r2SCAN run on monoclinic hafnia in #14, Ca_Hf-S_O complex (remark: the host may rearrange around Ca_Hf–S_O(+6); Ca_Hf–S_O(+6) may not be converged; the host may rearrange around Ca_Hf(0); the host may rearrange around S_O(+6); S_O(+6) may not be converged) finished: binding energy (positive if they attract) (Ca_Hf(0) + S_O(+6) → Ca_Hf–S_O(+6)) = 1.81 eV